SbOCl(010) slab [No. 14], outermost layer Sb, subsurface O, from the bulk band edges by HSE06 → IP 6.9 eV
HgP<sub>2</sub>(0001) slab [No. 160], outermost layer Hg, subsurface P, from the bulk band edges by HSE06 → IP 5.1 eV
Cu2O [Pn-3m], (110) surface, ending in half a plane of Cu over CuO, from the bulk band edges by HSE06 → IP 5.1 eV [experiment: Cu2O (Pn-3m): ionisation energy 5.15 eV (photoemission threshold)]
MgGeAs<sub>2</sub>(110) slab [No. 122], outermost layer As, subsurface MgGe, from the bulk band edges by HSE06 → IP 5.4 eV
KReO4 [I41/a], (001) surface, ending in 2 O over KRe, from the bulk band edges by HSE06 → IP 8.8 eV
Ag3In2(PO4)3 [C2/c], (100) surface, ending in O over O and Ag3P, from the bulk band edges by HSE06 → IP 7.0 eV
Cu<sub>2</sub>AgPSe<sub>4</sub>(110) slab [No. 121], outermost layer Se, subsurface 2 Cu, from the bulk band edges by HSE06 → IP 6.1 eV
Ba2ZnGe2OS6 [P-421m], (201) surface, ending in S over S, S and Ge, from the bulk band edges by r²SCAN → IP 6.5 eV
Rb2NaCoF6 [Immm], (001) surface, ending in F over 2 Rb, from the bulk band edges by r2SCAN+U → IP 6.5 eV
ScSe<sub>2</sub>(201) slab [No. 12], outermost layer Se, subsurface Se and Sc, from the bulk band edges by r²SCAN → IP 5.9 eV
LaSc<sub>3</sub>B<sub>4</sub>O<sub>12</sub>(11-1) slab [No. 15], outermost layer O, subsurface 2 O, from the bulk band edges by r²SCAN → IP 6.9 eV
Cu2ZrF8 [I222], (013) surface, ending in F over F and F, from the bulk band edges by HSE06 → IP 10.8 eV
Ga<sub>7</sub>BN<sub>8</sub>(010) slab [No. 8], outermost layer Ga<sub>3</sub>BN<sub>4</sub>, subsurface N, from the bulk band edges by HSE06 → IP 6.4 eV
Ca<sub>2</sub>SiO<sub>4</sub>(001) slab [No. 14], outermost layer O, subsurface 2 Ca, from the bulk band edges by r²SCAN → IP 6.2 eV
SnBa<sub>2</sub>Te<sub>2</sub>Se<sub>2</sub>(10-1) slab [No. 11], outermost layer Ba, subsurface Te, from the bulk band edges by HSE06 → IP 4.5 eV
TiMg<sub>6</sub>O<sub>8</sub>(100) slab [No. 225], outermost layer O, subsurface Mg<sub>4</sub>O<sub>2</sub>, from the bulk band edges by r²SCAN → IP 5.8 eV
AgIrF6 [R-3], (01-12) surface, ending in F over 2 F, from the bulk band edges by r²SCAN → IP 7.5 eV
C<sub>12</sub>H<sub>24</sub>Br<sub>2</sub>FeN<sub>24</sub>O<sub>6</sub>(101) slab [No. 2], outermost layer H, subsurface HBr (out of HNBr), C, CH, 2 N (out of HN<sub>2</sub>), 3 N (out of 4 N) and N, from the bulk band edges by r2SCAN+rVV10 → IP 5.0 eV
BN [F-43m], (110) surface, ending in half a plane of BN over BN, from the bulk band edges by HSE06 → IP 7.2 eV
TbTlSe<sub>2</sub>(10-110) slab [No. 166], outermost layer Se, subsurface TlTb, from the bulk band edges by r2SCAN+rVV10 (remark: 4f levels left out) → IP 4.5 eV
chalcopyrite CuBS<sub>2</sub>(110) slab, outermost layer S, subsurface CuB, from the bulk band edges by r²SCAN → IP 5.3 eV
CrSiF<sub>6</sub>(10-1) slab [No. 2], outermost layer F, subsurface F and F, from the bulk band edges by r2SCAN+U → IP 5.7 eV
Ca<sub>2</sub>Sr<sub>2</sub>As<sub>2</sub>O(001) slab [No. 139], outermost layer Sr, subsurface As, from the bulk band edges by r2SCAN+rVV10 → IP 3.2 eV
orthorhombic CdP<sub>2</sub>(100) slab, outermost layer Cd, subsurface P, from the bulk band edges by HSE06 → IP 5.0 eV